Q: What does r²SCAN+rVV10 give for Sn3O4 (#14)?
A: The volume is 16.1 Å³/atom.

Q: What does optB86b-vdW give for BaZrN2 (#129)?
A: The volume is 18.1 Å³/atom.

Q: What does r²SCAN give for ScNbO4 (#65)?
A: The volume is 11.9 Å³/atom.

Q: What does r²SCAN give for Sc3MnNi8 (#160)?
A: The volume is 13.1 Å³/atom.